DFT results

DFT (PBEsol) gives a cell of 16 MgO formula units in the NaCl structure with 3 Be substituting for Mg (one quasi-random cell, stress-free) (remark: not checked against measurements) an energy ΔE relative to a phase-separated mixture of 0.812 MgO (B1) and 0.188 BeO (B4) of 248.1 meV per formula unit.